At the HSE06 ΔSCF on r2SCAN geometries level, an O atom (neighbours Ga at 1.86 Å (which has 4 O), Zn at 2.02 Å (4 O), Zn at 2.04 Å (4 O), In at 2.20 Å (5 O)) in a-In–Ga–Zn–O with cation ratio In:Ga:Zn = 2:1:3 (pristine, quenched model 2) (remark: not checked against measurements; a learned potential made the glass) shows a core-level O 1s binding-energy shift (relative to its element's mean in the defect-free film) of 0.77 eV.
At the r2SCAN on r2SCAN+rVV10 geometries level, the reaction P=O + HF → P(F)-OH of one molecule with one P=O bond in borophosphosilicate glass with three B and two P to 14 Si (modelled as Si28B6P4O75) (at one 1.45 Å bond picked as typical, with the attacked P bonded to O at 1.45, O at 1.57, O at 1.57 and O at 1.58 Å, and the double bond's O to P at 1.45 Å, the 1st of 2 such) (remark: the same calculation in r2SCAN+rVV10 missed its lab check on reaction energies; the glass is a bond-switching model) shows a reaction energy (from the free gas and the empty glass, negative if favourable) of -0.07 eV.